DFT results

At the LAK with a full core hole on r2SCAN geometries level, an O atom (neighbours Ga at 1.87 Å (which has 4 O), Zn at 1.99 Å (4 O), Zn at 2.02 Å (4 O), Zn at 2.26 Å (3 O); 3.45 Å from the defect) at an O vacancy (charge 0; the missing O was bonded to 4 Zn; nearest metals Zn at 1.6 Å, Zn at 1.8 Å, Zn at 1.8 Å, Zn at 2.9 Å and Zn at 3.1 Å) in amorphous 1:3:6 indium-gallium-zinc oxide (smeared by 1 eV, energy axis anchored to the peak position measured for ZnO) (remark: not checked against measurements; a learned potential made the glass) shows a σ$_{peak}$ of the O K-edge absorption (single peak) of 1.18 Mb.

According to r2SCAN with half a core hole, an O atom (neighbours Zn at 1.99 Å (which has 4 O), Zn at 2.03 Å (4 O), Zn at 2.05 Å (4 O), In at 2.11 Å (5 O)) in amorphous 1:3:2 indium-gallium-zinc oxide (defect-free, melt-quenched sample 5, broadened by 1 eV, energy scale aligned to the experimental peak of ZnO) (remark: not checked against measurements; a learned potential made the glass) has an O K-edge XANES peak height (absolute cross section, peak 1 of 3) of 0.86 Mb, a maximum cross-section σ$_{max}$ of O K-edge absorption peak 2 of 3 of 1.09 Mb and an absolute height of the 3rd of 3 oxygen K-edge absorption peaks of 0.51 Mb.

At the LAK with a full core hole on r2SCAN geometries level, an O atom (neighbours Zn at 1.98 Å (which has 4 O), In at 2.10 Å (4 O), Zn at 2.11 Å (4 O), In at 2.17 Å (5 O); 2.49 Å from the defect) at an O vacancy (charge +2; the missing O was bonded to 1 In, 1 Ga and 1 Zn; nearest metals Ga at 2.1 Å, In at 2.5 Å, Zn at 2.5 Å, In at 3.3 Å and Ga at 3.4 Å) in low-density amorphous InGaZnO$_{4}$ (4.75 g/cm³) (smeared by 1 eV, energy axis anchored to the peak position measured for ZnO) (remark: not checked against measurements; a learned potential made the glass) shows an O K-edge XANES peak height (absolute cross section, peak 1 of 3) of 1.07 Mb, a maximum cross-section σ$_{max}$ of O K-edge absorption peak 2 of 3 of 0.65 Mb and an absolute height of the 3rd of 3 oxygen K-edge absorption peaks of 0.45 Mb.

At the r2SCAN with half a core hole level, an O atom (neighbours Ga at 1.85 Å (which has 5 O), Ga at 1.87 Å (4 O), Ga at 2.02 Å (5 O); 1.45 Å from the defect) at an O vacancy (charge +2; the missing O was bonded to 3 Ga; nearest metals Ga at 1.8 Å, Ga at 2.0 Å, Ga at 2.4 Å, Ga at 3.2 Å and Ga at 3.2 Å) in a-Ga-Zn-O (cation ratio Ga:Zn = 5:1) (smeared by 1 eV, energy axis anchored to the peak position measured for ZnO) (remark: not checked against measurements; a learned potential made the glass) shows an O K-edge XANES peak height (absolute cross section, peak 1 of 5) of 1.12 Mb, a maximum cross-section σ$_{max}$ of O K-edge absorption peak 2 of 5 of 0.98 Mb, an absolute height of the 3rd of 5 oxygen K-edge absorption peaks of 0.77 Mb, an oxygen K-edge X-ray absorption cross section at peak 4 of 5 of 0.75 Mb and an oxygen K-edge X-ray absorption cross section at peak 5 of 5 of 0.55 Mb.

At the LAK with a full core hole on r2SCAN geometries level, an O atom (neighbours Ga at 1.86 Å (which has 4 O), Ga at 1.90 Å (4 O), Zn at 1.93 Å (4 O)) in a-Ga-Zn-O (cation ratio Ga:Zn = 1:1) (defect-free, melt-quenched sample 7, broadened by 1 eV, energy scale aligned to the experimental peak of ZnO) (remark: not checked against measurements; a learned potential made the glass) shows an O K-edge XANES peak height (absolute cross section, peak 1 of 2) of 1.44 Mb and a maximum cross-section σ$_{max}$ of O K-edge absorption peak 2 of 2 of 0.91 Mb.

According to r2SCAN with half a core hole, an O atom (neighbours Ga at 1.90 Å (which has 4 O), Ga at 1.94 Å (4 O), Zn at 2.00 Å (4 O); 1.95 Å from the defect) at an O vacancy (charge +2; the missing O was bonded to 2 Ga and 1 Zn; nearest metals Zn at 1.8 Å, Ga at 2.1 Å, Ga at 2.6 Å, Zn at 3.0 Å and Ga at 3.3 Å) in amorphous Ga-Zn oxide (Ga:Zn = 2:1) (1 eV broadening, energy scale calibrated to ZnO's measured peak) (remark: not checked against measurements; a learned potential made the glass) has an O K-edge XANES peak height (absolute cross section, peak 1 of 3) of 1.58 Mb, a maximum cross-section σ$_{max}$ of O K-edge absorption peak 2 of 3 of 0.92 Mb and an absolute height of the 3rd of 3 oxygen K-edge absorption peaks of 0.51 Mb.

According to r2SCAN with a full core hole, an O atom (neighbours Ga at 1.83 Å (which has 4 O), In at 2.07 Å (6 O), In at 2.21 Å (6 O)) in amorphous 2:3:1 indium-gallium-zinc oxide (defect-free, melt-quenched sample 3, broadened by 1 eV, energy scale aligned to the experimental peak of ZnO) (remark: not checked against measurements; a learned potential made the glass) has an O K-edge XANES peak height (absolute cross section, peak 1 of 3) of 0.80 Mb, a maximum cross-section σ$_{max}$ of O K-edge absorption peak 2 of 3 of 1.16 Mb and an absolute height of the 3rd of 3 oxygen K-edge absorption peaks of 0.35 Mb.

At the r2SCAN with a full core hole level, the mean spectrum of 8 random O atoms in a-In-Ga-O (cation ratio In:Ga = 1:2) (defect-free, melt-quenched sample 6, broadened by 1 eV, energy scale aligned to the experimental peak of ZnO) (remark: not checked against measurements; a learned potential made the glass) shows an O K-edge XANES peak height (absolute cross section, peak 1 of 2) of 1.12 Mb and a maximum cross-section σ$_{max}$ of O K-edge absorption peak 2 of 2 of 0.77 Mb.